DFT results

Crystal  Symmetry  Case  Theory  Result
zirconium monosilicide  P21/m  -  optB86b-vdW  density of states within about 0.4 eV of the Fermi level 0.343 states/eV per atom
NbW4VC6  P-6m2  -  hybrid DFT (HSE06)  density of states within about 0.4 eV of the Fermi level 0.316 states/eV per atom
Sc2GaS  C2/m  -  OFR2  density of states within about 0.4 eV of the Fermi level 0.394 states/eV per atom
HfTa3Cr8  P-4m2  -  AM05  density of states within about 0.4 eV of the Fermi level 0.901 states/eV per atom
Zr4V3CrGe4  C2/m  at 10 GPa  hybrid DFT (HSE06)  density of states within about 0.4 eV of the Fermi level 0.319 states/eV per atom
Zr6Ti4CuAg  I4/mmm  -  SCAN+rVV10  density of states within about 0.4 eV of the Fermi level 1.086 states/eV per atom
Ti3TeSe5  P31m  -  r2SCAN+D3(BJ)  density of states within about 0.4 eV of the Fermi level 0.336 states/eV per atom; highest zone-centre vibration of the computed cell 303.1 cm⁻¹; energy of mixing from TiTe2 and TiSe2 in the P-3m1 structure 4.588 meV/atom
AgSn  P2/m  -  rev-vdW-DF2  density of states within about 0.4 eV of the Fermi level 0.339 states/eV per atom
Fe2RhAu  C2/m  -  hybrid DFT (HSE06)  density of states within about 0.4 eV of the Fermi level 0.434 states/eV per atom; spin polarisation near the Fermi level -58.68 %
Mg2IrAl3  P63/mmc  -  TASK  density of states within about 0.4 eV of the Fermi level 0.355 states/eV per atom
BaSrLaCa3  I4/mmm  -  optB88-vdW  density of states within about 0.4 eV of the Fermi level 1.425 states/eV per atom; energy of mixing from BaSr2Ca3 and BaLa2Ca3 in the P4/mmm structure 16.99 meV/atom
PdCd  Pmma  on the lattice of PdAg  DFT-PBEsol  density of states within about 0.4 eV of the Fermi level 0.284 states/eV per atom; Drude plasma energy (mean over directions) 7.327 eV; resistivity times mean free path, ρλ (mean over directions) 9.985 10⁻¹⁶ Ω m²
In4As3N  Pm-3m  -  HISS  density of states within about 0.4 eV of the Fermi level 0.358 states/eV per atom; highest zone-centre vibration of the computed cell 213.2 cm⁻¹
In4Al2NSb5  Pm  -  DFT-PBEsol  density of states within about 0.4 eV of the Fermi level 0.177 states/eV per atom; shear modulus (Hill average) 20.26 GPa; Young's modulus (Hill average) 53.68 GPa; Poisson's ratio (Hill average) 0.325; longitudinal speed of sound in a polycrystal 3.784 km/s; transverse speed of sound in a polycrystal 1.928 km/s
Ti6Mn4CoPd  I4/mmm  -  DFT-PBEsol  density of states within about 0.4 eV of the Fermi level 0.786 states/eV per atom; shear modulus (Hill average) 62.94 GPa; Young's modulus (Hill average) 170.5 GPa; elastic constant C11 292.0 GPa; elastic constant C12 173.6 GPa; elastic constant C13 121.3 GPa
Ba6NaCd2In3  Immm  +1% biaxial strain in the (010) plane  DFT (r2SCAN)  density of states within about 0.4 eV of the Fermi level 0.789 states/eV per atom; energy relative to the unstrained cell 0.946 meV/atom; mean in-plane stress, positive in tension 0.332 GPa